First-principles data

crystal, symmetry, method, result
Pd3Au3Al, Cmmm, DFT-r2SCAN, "electrons per atom (filled shells, Pd 4d) 9.4; band centre from the Fermi level (filled shells, Pd 4d) -2.83 eV; electrons per atom (filled shells, Au 5d) 9.7; band centre from the Fermi level (filled shells, Au 5d) -4.06 eV; electrons per atom (filled shells, Al 3p) 2.0; band centre from the Fermi level (filled shells, Al 3p) -4.12 eV"
Rb3Pu2HfS6, C2/m, r2SCAN+rVV10, states at Fermi level with spin-orbit coupling 0.50 per eV per atom